DFT results

[LDA] MgIn2 in I4/mmm, tetragonal: V/N = 22.4 A^3/atom
[PBEsol] potassium hexafluorotantalate(V) (KTaF6) in P4_2/mcm, tetragonal: V/N = 17.1 A^3/atom